compound, symmetry, method, ΔE_f [eV per atom]
Y2OTe2, No. 187, DFT-r2SCAN, -2.15